Simulation summary

Formula, Symmetry, Theory, Result
KCrCl2F, P4/mmm, r2SCAN+U, first-neighbor distance r(Cr–F) 1.96 Å; first-neighbor distance r(Cr–Cl) 2.58 Å; first-neighbor distance r(K–Cl) 3.25 Å
C12H20O5, C2, r2SCAN+rVV10, first-neighbor distance r(H–O) 0.98 Å; first-neighbor distance r(C–H) 1.09 Å; first-neighbor distance r(C–O) 1.21 Å
(C3H6O)(Br2), C2/c, r2SCAN+rVV10, first-neighbor distance r(C–H) 1.09 Å; first-neighbor distance r(C–O) 1.23 Å; dNN(Br–Br) 2.36 Å
Ca3Rh2Pt2Ge4, Immm, r2SCAN, dNN(Ge–Ge) 2.42 Å; first-neighbor distance r(Pt–Ge) 2.44 Å; first-neighbor distance r(Rh–Ge) 2.44 Å; first-neighbor distance r(Ca–Pt) 3.17 Å; first-neighbor distance r(Ca–Ge) 3.18 Å
NaCeS2, R-3m, r2SCAN, first-neighbor distance r(Ce–S) 2.87 Å; first-neighbor distance r(Na–S) 2.98 Å
CaZr4Pd5, P4/mmm, r2SCAN, first-neighbor distance r(Zr–Pd) 2.77 Å; first-neighbor distance r(Ca–Pd) 3.26 Å
C19H17NS2, P-1, r2SCAN+rVV10, first-neighbor distance r(C–H) 1.08 Å; first-neighbor distance r(C–N) 1.33 Å; dNN(C–C) 1.39 Å; first-neighbor distance r(C–S) 1.76 Å
Na2MgH4, I41/acd, r2SCAN, first-neighbor distance r(Mg–H) 1.91 Å; first-neighbor distance r(Na–H) 2.28 Å
BaNiPtAl5, Imm2, r2SCAN, first-neighbor distance r(Ni–Al) 2.26 Å; first-neighbor distance r(Pt–Al) 2.41 Å; first-neighbor distance r(Ba–Al) 3.47 Å
Ba2PbYCu3O7, Cm, r2SCAN, first-neighbor distance r(Cu–O) 1.79 Å; first-neighbor distance r(Pb–O) 2.17 Å; first-neighbor distance r(Y–O) 2.39 Å; first-neighbor distance r(Ba–O) 2.67 Å
Nb4CoPt3, Pmm2, r2SCAN, first-neighbor distance r(Nb–Co) 2.71 Å; first-neighbor distance r(Nb–Pt) 2.71 Å; dNN(Nb–Nb) 2.78 Å; dNN(Pt–Pt) 2.78 Å
LT-Mg2NiH4, -, r2SCAN, first-neighbor distance r(Ni–H) 1.53 Å; first-neighbor distance r(Mg–H) 2.00 Å
TaPd2Pt, I4/mmm, r2SCAN, dNN(Pd–Pd) 2.75 Å; first-neighbor distance r(Ta–Pt) 2.75 Å
MgZn2In, Amm2, r2SCAN, dNN(Zn–Zn) 2.54 Å; first-neighbor distance r(Zn–In) 2.75 Å; first-neighbor distance r(Mg–Zn) 2.79 Å
ZnCoIrO6, P-31c, r2SCAN+U, first-neighbor distance r(Co–O) 1.88 Å; first-neighbor distance r(Ir–O) 1.90 Å; first-neighbor distance r(Zn–O) 2.10 Å
CaY2Pd, Cmcm, r2SCAN, first-neighbor distance r(Y–Pd) 2.89 Å; first-neighbor distance r(Ca–Pd) 3.09 Å
Am6VO12, R-3, r2SCAN, first-neighbor distance r(V–O) 1.95 Å; first-neighbor distance r(Am–O) 2.22 Å
LaMgRh2, P4/mmm, r2SCAN, first-neighbor distance r(La–Rh) 2.90 Å; first-neighbor distance r(Mg–Rh) 2.90 Å
Ag7Zn2Al3, P2/m, r2SCAN, dNN(Ag–Ag) 2.61 Å; first-neighbor distance r(Ag–Zn) 2.66 Å; first-neighbor distance r(Ag–Al) 2.77 Å
Pd6Pt5Sn, Cmmm, r2SCAN, first-neighbor distance r(Pd–Pt) 2.78 Å; first-neighbor distance r(Pd–Sn) 2.78 Å; dNN(Pt–Pt) 2.78 Å
FrKTl2Cl8, I-4, r2SCAN+rVV10, first-neighbor distance r(Tl–Cl) 2.46 Å; first-neighbor distance r(K–Cl) 3.26 Å; first-neighbor distance r(Fr–Cl) 3.45 Å
Ag4Au3In, Immm, r2SCAN, dNN(Ag–Ag) 2.86 Å; first-neighbor distance r(Ag–Au) 2.91 Å; first-neighbor distance r(Au–In) 2.93 Å
RbKPb2Bi2, Imm2, r2SCAN+rVV10, first-neighbor distance r(Pb–Bi) 3.18 Å; first-neighbor distance r(K–Bi) 3.93 Å; first-neighbor distance r(Rb–Bi) 3.94 Å
SrCa2Mg, P4mm, r2SCAN, first-neighbor distance r(Ca–Mg) 3.43 Å; first-neighbor distance r(Sr–Mg) 3.64 Å; dNN(Ca–Ca) 3.91 Å
ZnGa4, Fmmm, r2SCAN, dNN(Ga–Ga) 2.69 Å; dNN(Zn–Zn) 2.69 Å
Hg2Tl6SeS2, C2/m, r2SCAN+rVV10, first-neighbor distance r(Tl–S) 2.89 Å; first-neighbor distance r(Tl–Se) 3.01 Å; first-neighbor distance r(Hg–Tl) 3.18 Å
Nb3IrN, Cmcm, r2SCAN, first-neighbor distance r(Nb–N) 2.14 Å; first-neighbor distance r(Nb–Ir) 2.71 Å
BaCr6S8, R-3, r2SCAN, first-neighbor distance r(Cr–S) 2.32 Å; first-neighbor distance r(Ba–S) 3.04 Å
TiTa5, P21/m, r2SCAN, dNN(Ta–Ta) 2.81 Å; first-neighbor distance r(Ti–Ta) 2.85 Å
Ba5Te4S, Immm, r2SCAN+rVV10, first-neighbor distance r(Ba–S) 3.27 Å; first-neighbor distance r(Ba–Te) 3.44 Å
Rb2K4Au2O, I4/mmm, r2SCAN, first-neighbor distance r(K–O) 2.53 Å; first-neighbor distance r(Rb–O) 2.68 Å; first-neighbor distance r(Rb–Au) 3.82 Å
CaNiIr2Ga4, R-3m, r2SCAN, first-neighbor distance r(Ni–Ga) 2.51 Å; first-neighbor distance r(Ir–Ga) 2.54 Å; first-neighbor distance r(Ca–Ga) 3.06 Å